First-principles data

compound, symmetry, functional, energy released on F2 uptake [eV per molecule], gravimetric F2 uptake in the first step [%]
ordered Mn3Ge0.5Si0.5, "P4/mmm, no. 123", r²SCAN, 8.62, 4.4